Calculated properties

- CaScLi2Ga2 in P-3m1, no. 164: HSE06 near-Fermi-level density of states (DOS, window half-width ≈ 0.2 eV) 0.449 states/eV per atom, polycrystalline shear modulus in the Voigt-Reuss-Hill approximation 29.47 GPa, Young's modulus (Voigt–Reuss–Hill average) 71.37 GPa, c11 102.9 GPa, c12 20.89 GPa, c13 12.86 GPa
- Hf2VS3Te3 in P3m1, no. 156: LDA near-Fermi-level density of states (DOS, window half-width ≈ 0.2 eV) 0.491 states/eV per atom, near-E_F spin polarization 52.29 %, largest atomic spin magnetic moment 1.290 μ_B